Calculated properties

| Compound | Space group | Functional | Wavenumber of the lowest-lying optical phonon at the Brillouin zone centre (negative if imaginary) [cm-1] |
|---|---|---|---|
| Hf2TiC3 | P-3m1 | PET-OMAD-S (machine-learned potential) | 115.5 |